Simulation summary

BaSrPCl [R3m, #160]; TM (remark: doubtful); hole mass (harmonic mean over directions) 0.920 m_e
Cs4Ag2PAs [Amm2, #38], biaxially strained by +1.6% in the (100) plane; HSE06; longest distance from Cs to its first shell of neighbours 4.532 Å; strain normal to the (100) plane -1.512 %